AlN$_{4}$Sc$_{2}$Y (space group P2/m), -1.5% uniaxial strain along [010] by PBEsol → longest Sc–neighbour distance in the first coordination sphere 2.308 Å, average lateral strain 0.379 %
Ga$_{3}$O$_{6}$Sc (space group Cm), +2.4% biaxial strain in the (001) plane by PBEsol → longest Sc–neighbour distance in the first coordination sphere 2.420 Å, strain along the (001) plane normal -1.912 %
InN$_{8}$Sc$_{6}$Y (space group Pmm2) by PBE → longest Sc–neighbour distance in the first coordination sphere 2.345 Å
ScGe (space group Cmcm), +0.5% biaxial strain in the (100) plane by PBEsol → longest Sc–neighbour distance in the first coordination sphere 3.017 Å, strain along the (100) plane normal -0.358 %